When GeSiO4 (I4_1md) (+0.5% (001) biaxial strain) is calculated with GGA-PBEsol, the total energy per atom referenced to zero strain is 0.413 meV atom⁻¹ and the half-trace of the in-plane stress tensor (compression negative) is 2.086 GPa. We ran r²SCAN on Al2NP (R3m) (ε_[1-100] = -0.5%, uniaxial) and found that its total energy per atom referenced to zero strain is 0.213 meV atom⁻¹ and its σ (uniaxial, tension positive) is -0.863 GPa. We ran GGA-PBE on Pb2ZrTiO6 (PZT 50/50) (Pmm2) (+1% (010) biaxial strain) and found that its total energy per atom referenced to zero strain is 0.994 meV atom⁻¹ and its half-trace of the in-plane stress tensor (compression negative) is 1.283 GPa. We ran MACE-MPA-0 (machine-learned potential) on an atomically thin sheet of Bi2InSbTe6 (biaxial in-plane strain ε = +1.5%) and found that its total energy per atom referenced to zero strain is 2.880 meV atom⁻¹ and its average in-plane stress σ2D (+ tensile, − compressive) is 0.898 N/m. We ran GGA-PBEsol on GeO2 (germanium dioxide) (C2/c) (-0.5% (001) biaxial strain) and found that its total energy per atom referenced to zero strain is 0.368 meV atom⁻¹ and its half-trace of the in-plane stress tensor (compression negative) is -0.353 GPa. We ran r²SCAN on ScAlN2 (P3m1) (-1.5% (0001) biaxial strain) and found that its total energy per atom referenced to zero strain is 4.414 meV atom⁻¹ and its half-trace of the in-plane stress tensor (compression negative) is -3.884 GPa. When TiPtSi2 (Pm) (+3% uniaxial strain along [100]) is calculated with PET-OMAD-S (machine-learned potential), the total energy per atom referenced to zero strain is 4.205 meV atom⁻¹ and the σ (uniaxial, tension positive) is 2.637 GPa. When 4H-germanium (+3% (0001) biaxial strain) is calculated with GGA-PBEsol, the total energy per atom referenced to zero strain is 16.68 meV atom⁻¹ and the half-trace of the in-plane stress tensor (compression negative) is 4.041 GPa. When In7AlAs8 (Pmm2) (+4.5% (001) biaxial strain) is calculated with PET-OMAD-S (machine-learned potential), the total energy per atom referenced to zero strain is 22.34 meV atom⁻¹ and the half-trace of the in-plane stress tensor (compression negative) is 2.680 GPa. We ran Stillinger-Weber (force field) on HgZnS2 (Cm) (-0.75% (010) biaxial strain) and found that its total energy per atom referenced to zero strain is 0.967 meV atom⁻¹ and its half-trace of the in-plane stress tensor (compression negative) is -0.913 GPa. When chalcopyrite copper indium diselenide (+0.75% shear, axes [100] and [001]) is calculated with r²SCAN, the total energy per atom referenced to zero strain is 0.142 meV atom⁻¹ and the shear stress component is 0.246 GPa. We ran GGA-PBEsol on ZnSnAl4O8 (C2/m) (+1.5% biaxial (001) strain at constant perpendicular cell length) and found that its total energy per atom referenced to zero strain is 5.454 meV atom⁻¹ and its half-trace of the in-plane stress tensor (compression negative) is 5.772 GPa. When AgInSTe (I2_12_12_1) (ε_[010] = -1.5%, uniaxial) is calculated with PET-MAD-S 1.6 (machine-learned potential), the total energy per atom referenced to zero strain is 0.498 meV atom⁻¹ and the σ (uniaxial, tension positive) is -0.364 GPa. When ScInN2 (R-3m) (-1% (10-10) biaxial strain) is calculated with GGA-PBEsol, the total energy per atom referenced to zero strain is 3.018 meV atom⁻¹ and the half-trace of the in-plane stress tensor (compression negative) is -4.145 GPa. We ran GGA-PBEsol on In2Al2PAs3 (Cm) (ε_[010] = -2.4%, uniaxial) and found that its total energy per atom referenced to zero strain is 4.248 meV atom⁻¹ and its σ (uniaxial, tension positive) is -2.303 GPa. When TiNbCo4 (F-43m) (+3% (110) biaxial strain) is calculated with PET-MAD-S 1.6 (machine-learned potential), the total energy per atom referenced to zero strain is 24.37 meV atom⁻¹ and the half-trace of the in-plane stress tensor (compression negative) is 10.32 GPa. We ran GGA-PBE on TiNb2MoCo8 (P-4m2) (+2% (100) biaxial strain) (remark: doubtful) and found that its total energy per atom referenced to zero strain is 10.44 meV atom⁻¹. We ran MACE-MPA-0 (machine-learned potential) on BaPd2PAs (P4/mmm) (+1% (001) biaxial strain) and found that its total energy per atom referenced to zero strain is 1.032 meV atom⁻¹ and its half-trace of the in-plane stress tensor (compression negative) is 0.741 GPa. When Sc2GaAlO6 (Cm) (+2.4% (100) biaxial strain) is calculated with GGA-PBEsol, the total energy per atom referenced to zero strain is 7.064 meV atom⁻¹ and the half-trace of the in-plane stress tensor (compression negative) is 4.392 GPa. When CaCu5-type lanthanum pentanickel (-0.5% (0001) biaxial strain) is calculated with CHGNet 0.3.0 (machine-learned potential), the total energy per atom referenced to zero strain is 0.423 meV atom⁻¹ and the half-trace of the in-plane stress tensor (compression negative) is -0.950 GPa. When an atomically thin sheet of SnBiSbTe4 (biaxial in-plane strain ε = -1.5%) is calculated with PET-OMAD-S (machine-learned potential), the total energy per atom referenced to zero strain is 2.230 meV atom⁻¹ and the average in-plane stress σ2D (+ tensile, − compressive) is -1.070 N/m. We ran PBE+D3(BJ) on W4Se7Te (P3m1) (+2% biaxial (0001) strain at constant perpendicular cell length) and found that its total energy per atom referenced to zero strain is 10.95 meV atom⁻¹ and its half-trace of the in-plane stress tensor (compression negative) is 4.204 GPa. We ran MACE-MPA-0 (machine-learned potential) on MnCoF4 (Cmm2) (ε_[010] = -1.6%, uniaxial) and found that its total energy per atom referenced to zero strain is 1.443 meV atom⁻¹ and its σ (uniaxial, tension positive) is -2.191 GPa. When w-boron nitride (P6_3mc) (+2% (11-20) biaxial strain) is calculated with PET-OMat-S (machine-learned potential), the total energy per atom referenced to zero strain is 13.91 meV atom⁻¹ and the half-trace of the in-plane stress tensor (compression negative) is 18.01 GPa.